| Crystal | Space group | System | Functional | Remark | Result |
|---|---|---|---|---|---|
| PrRuGe | P4/nmm | - | HSE | - | calculated band-gap energy 0.00 eV |
| Pd3Cu13 | Amm2, No. 38 | V_Pd⁰ defect (next to 11 Cu and 1 Pd), 32-atom cell | r²SCAN | - | electronic density of states near the Fermi level (within about 0.4 eV) 0.299 states/eV per atom |
| ZrTi2Nb2N5 | I4mm, No. 107 | (110)-oriented surface, 6.5 Å film | HSEsol | - | calculated band-gap energy 0.00 eV |
| PaCl4 (protactinium(IV) chloride) | I4_1/amd, No. 141 | (110)-oriented surface, 8.8 Å film | LDA+SOC | doubtful: differences from other cells or methods may come from unequal k-meshes, smearings or other settings | maximum site-projected spin moment 0.821 Bohr magnetons; magnitude of the largest atomic orbital magnetic moment 2.213 Bohr magnetons |